Computed values

With BLYP, we obtain for YAlO3 (Pnma) (+3% biaxial strain in the (100) plane) a calculated min. direct gap of 5.358 eV.
Calculations on Li2ThBi2 (P-3m1) with HSE12+SOC yield a calculated min. direct gap of 0.830 eV.
With DD-r2SCANH, we obtain for Ti2SiGeO8 (Pmma) (on the lattice of Sn2SiGeO8) a calculated min. direct gap of 2.918 eV.
With DFT-HSE06, we obtain for ZnAt2 (P63mc) a calculated min. direct gap of 2.243 eV.
Calculations on orpiment (As2S3) (P21/c) (-2.4% uniaxial strain along [001]) with GW (G₀W₀@HSE06) yield a calculated min. direct gap of 3.312 eV. Measurements on unstrained As2S3 (phase not stated) find a smallest direct gap of 2.9 eV (single crystal, 10 K, strong direct-transition edge, optical absorption).
Calculations on pyrochlore Bi2Sn2O7 (Fd-3m) (-2% uniaxial strain along [110]) with DFT-PBEsol yield a calculated min. direct gap of 2.883 eV.
With r2SCAN+rVV10, we obtain for In3ScC3 (#194) a calculated min. direct gap of 0.627 eV.
Calculations on ilmenite-type zinc metatitanate (under biaxial strain of +2% in the (0001) plane) with DFT-PBEsol yield a calculated min. direct gap of 3.043 eV. In the lab, unstrained ZnTiO3 (R-3) shows a band gap of 3.1 eV.